DFT results

ZrTi3Si3Ge [Pm] | DFT-LDA (remark: doubtful: it includes the strain energy of another functional's geometry) | enthalpy of formation -0.82 eV per atom
CoNi [P63/mmc] | rSCAN (remark: doubtful: it includes the strain energy of another functional's geometry) | enthalpy of formation 0.00 eV per atom
Ba2TaTiO6 [P4/mmm] | optB88-vdW | enthalpy of formation -3.50 eV per atom
HfTi2WO8 (hafnium titanium tungsten oxide) [Imm2] | DFT (PBEsol) | enthalpy of formation -2.92 eV per atom
TiNbC2 (titanium niobium carbide) [P4/mmm] | DFT (PBE) | enthalpy of formation -0.79 eV per atom
CdCuO2 (cadmium copper oxide) [P4/mmm] | rev-vdW-DF2 | enthalpy of formation -0.84 eV per atom
HfZr2CN2 [C2/m] | PET-OMat-S (machine-learned potential) | enthalpy of formation -1.57 eV per atom
Re2S3Se [P3m1] | PBE+D3(BJ) | enthalpy of formation -0.33 eV per atom
MnFe2PdB2 (manganese iron palladium boride) [Cmm2] | SevenNet-l3i5 (machine-learned potential) | enthalpy of formation -0.24 eV per atom
intermetallic TaWCo4 [F-43m], FM ordering | DFT-LDA (remark: doubtful: it includes the strain energy of another functional's geometry) | enthalpy of formation -0.15 eV per atom
LaTi2S4I [P4/mmm] | DFT (PBEsol) | enthalpy of formation -1.45 eV per atom
CaO2 (calcium oxide) [I4/mmm] | PBE+D4 | enthalpy of formation -1.95 eV per atom [observed: formation enthalpy -659.4 kJ/mol (298 K)]
PrFe4Co3O12 (praseodymium iron cobalt oxide) [Im-3] | PBE+U | enthalpy of formation -1.77 eV per atom
GeZrO4 [P2_1/c] | DFT (PBE) | enthalpy of formation -2.44 eV per atom
Pb2CdFeO4 [Pmmm] | DFT (PBEsol) | enthalpy of formation -0.92 eV per atom
SnZn3S4 (tin zinc sulfide) [Pm] | SevenNet-l3i5 (machine-learned potential) (remark: doubtful: it includes the strain energy of another functional's geometry) | enthalpy of formation -0.57 eV per atom
BaSnO3 (barium tin oxide) [Imma], initial structure: Imma | DFT (r2SCAN) (remark: doubtful: it includes the strain energy of another functional's geometry) | enthalpy of formation -2.50 eV per atom
BiAlO3 (bismuth aluminum oxide) [I4/mcm] | MACE-MPA-0 (machine-learned potential) | enthalpy of formation -2.20 eV per atom
HfZr4CN4 [R3m] | vdW-DF2 (remark: doubtful: it includes the strain energy of another functional's geometry) | enthalpy of formation -1.71 eV per atom
WTiO4 (tungsten titanium oxide) [Cmmm] | DFT (PBEsol) | enthalpy of formation -2.49 eV per atom
intermetallic Hf3Zr3AlSn [R-3] | SevenNet-l3i5 (machine-learned potential) | enthalpy of formation -0.28 eV per atom
RuNiSi2 (ruthenium nickel silicide) [P2_1] | DFT-LDA (remark: doubtful: it includes the strain energy of another functional's geometry) | enthalpy of formation -0.68 eV per atom
intermetallic ThCoPb [P-62m] | PET-OMat-S (machine-learned potential) | enthalpy of formation -0.26 eV per atom
SrSnHfTiO6 [F-43m] | DFT (PBE) (remark: doubtful: it includes the strain energy of another functional's geometry) | enthalpy of formation -2.80 eV per atom
NbWO4 [Cmmm] | DFT (r2SCAN) (remark: doubtful: it includes the strain energy of another functional's geometry) | enthalpy of formation -2.35 eV per atom
ZnPbSSe [R3m] | PET-OMAD-S (machine-learned potential) | enthalpy of formation -0.48 eV per atom
ordered Sn0.5Ge0.25Si0.25 [P-4m2] | DFT (r2SCAN) | enthalpy of formation 0.10 eV per atom
Sn2GeC [Pmm2] | DFT (PBEsol) | enthalpy of formation 0.60 eV per atom
Al3B5N8 [Pm] | SevenNet-0 (machine-learned potential) (remark: doubtful: it includes the strain energy of another functional's geometry) | enthalpy of formation -0.92 eV per atom
Nb4P2O [P-6m2] | DFT (r2SCAN) | enthalpy of formation -0.98 eV per atom
ordered Ga0.25Al0.75N [P3m1] | vdW-DF-cx | enthalpy of formation -1.47 eV per atom
BeCd2HgSe4 [Pm] | PET-OMAD-S (machine-learned potential) | enthalpy of formation -0.50 eV per atom